Computed values

crystal, system, theory, on-site force constant of Al (softest direction) [eV/Å²], on-site force constant of Al (intermediate direction) [eV/Å²], on-site force constant of Al (stiffest direction) [eV/Å²]
cubic boron nitride, "Al interstitial (Al_{i}), charge +1", r2SCAN meta-GGA, 33.5, 36.3, 39.2